DFT results

VWGe4 (No. 12), -1.6% isotropic strain within the (100) plane by r2SCAN => distance from V to its farthest first-shell neighbor 2.798 Å, relative change in the (100) interplanar spacing 0.811 %
HfTiVTa2C5 (No. 6), +0.8% isotropic strain within the (001) plane by r2SCAN => distance from V to its farthest first-shell neighbor 2.311 Å, relative change in the (001) interplanar spacing -0.481 %
TlVF8 (No. 38), +1% [001] uniaxial strain by HSE06 => distance from V to its farthest first-shell neighbor 1.954 Å, mean transverse normal strain -0.385 %
BaVAs2O8 (No. 12), +0.5% isotropic strain within the (001) plane by r2SCAN => distance from V to its farthest first-shell neighbor 1.952 Å, relative change in the (001) interplanar spacing -0.283 %
NbV2P (No. 63) by r2SCAN => distance from V to its farthest first-shell neighbor 2.936 Å
Mg2V3O8 (C2/m), +3% biaxial strain in the (001) plane by HSE06 => distance from V to its farthest first-shell neighbor 2.206 Å, relative change in the (001) interplanar spacing -2.567 %
V3GeN (No. 63) by r2SCAN => distance from V to its farthest first-shell neighbor 2.014 Å
VNiSi (Pnma) by r2SCAN => distance from V to its farthest first-shell neighbor 3.216 Å
V5Ge (Cmmm), +0.75% biaxial strain in the (100) plane by r2SCAN => distance from V to its farthest first-shell neighbor 3.170 Å, relative change in the (100) interplanar spacing -0.845 %
TaVAl6 (No. 65), -2% isotropic strain within the (010) plane by r2SCAN => distance from V to its farthest first-shell neighbor 2.784 Å, relative change in the (010) interplanar spacing 0.595 %
PtV2S6 (No. 12), at 1.5 GPa by r2SCAN+D3(BJ) => distance from V to its farthest first-shell neighbor 2.467 Å, relative change in volume ΔV/V0 -3.104 %
Hf2TiVO8 (Pmm2), -0.8% uniaxial strain along [010] by r2SCAN => distance from V to its farthest first-shell neighbor 1.981 Å, mean transverse normal strain 0.251 %
alpha-V2O5 by r2SCAN => distance from V to its farthest first-shell neighbor 2.031 Å
VSe (No. 63), +3% [010] uniaxial strain by PBEsol => distance from V to its farthest first-shell neighbor 2.577 Å, mean transverse normal strain -0.843 %
VTiSi4 (F222), -1.5% biaxial strain in the (001) plane by r2SCAN => distance from V to its farthest first-shell neighbor 2.691 Å, relative change in the (001) interplanar spacing 0.492 %
V3Co7 (No. 12), -0.5% isotropic strain within the (100) plane by r2SCAN => distance from V to its farthest first-shell neighbor 2.711 Å, relative change in the (100) interplanar spacing 0.388 %
VPd4Au3 (No. 69), -1% isotropic strain within the (001) plane by r2SCAN => distance from V to its farthest first-shell neighbor 2.818 Å
Ti3VB4 (No. 8), +1.5% [100] uniaxial strain by r2SCAN => distance from V to its farthest first-shell neighbor 2.500 Å, mean transverse normal strain -0.265 %
V3CP (No. 63), -0.5% isotropic strain within the (001) plane by r2SCAN => distance from V to its farthest first-shell neighbor 2.063 Å, relative change in the (001) interplanar spacing 0.386 %
VRh (No. 65) by r2SCAN => distance from V to its farthest first-shell neighbor 2.794 Å
Ti2NbVO8 (No. 10), +1.5% isotropic strain within the (001) plane by r2SCAN => distance from V to its farthest first-shell neighbor 2.006 Å, relative change in the (001) interplanar spacing -1.706 %
VCo5Ga6 (No. 71), +1% isotropic strain within the (010) plane by PBEsol => distance from V to its farthest first-shell neighbor 2.885 Å, relative change in the (010) interplanar spacing -1.358 %
W2V2S5Te3 (No. 6), -0.75% isotropic strain within the (100) plane by r2SCAN+D3(BJ) => distance from V to its farthest first-shell neighbor 2.390 Å, relative change in the (100) interplanar spacing 0.218 %
WV2MoSe8 (No. 8), -1.6% isotropic strain within the (100) plane by r2SCAN+D3(BJ) => distance from V to its farthest first-shell neighbor 2.481 Å, relative change in the (100) interplanar spacing 0.983 %